| formula | system | theory | remark | peak cross-section of the O K-edge absorption (1st of 2 peaks) [Mb] | peak cross-section of the O K-edge absorption (2nd of 2 peaks) [Mb] |
|---|---|---|---|---|---|
| a-InGaZnO4 cooled at a rate of 3 × 10¹² K/s | O atom (neighbours Ga at 1.85 Å (which has 4 O), Ga at 1.88 Å (4 O), Ga at 1.89 Å (4 O)), pristine structure from quench run 5, 1 eV line broadening, absolute energy scale set by the measured peak of ZnO | LAK with a full core hole on r2SCAN geometries | not checked against measurements; a learned potential made the glass | 0.94 | 1.15 |